We ran hybrid DFT (HSE06) on RbGaCr₂O₈ (100) (C2/m, No. 12) (top layer O, then O, from the bulk band edges) and found that its conduction band minimum below the vacuum level is 5.61 eV.
We ran DFT (r2SCAN) on Cu₂ZnO₄ (311) (Fd-3m, No. 227) (top layer 3 O, then O, from the bulk band edges) and found that its conduction band minimum below the vacuum level is 6.52 eV.
We ran hybrid DFT (HSE06) on alpha-selenious anhydride (110) (top layer a half-occupied layer of O, then a half-occupied layer of Se, a half-occupied layer of O, a half-occupied layer of Se, 2 O, a half-occupied layer of O and Se, from the bulk band edges) and found that its conduction band minimum below the vacuum level is 4.17 eV.
We ran r²SCAN+U on Ba₂MnUO₆ (210) (Fm-3m, No. 225) (top layer O (out of MnUO₄), then Ba₂O (out of Ba₂O₂) and MnUO₄, from the bulk band edges) and found that its conduction band minimum below the vacuum level is 2.55 eV.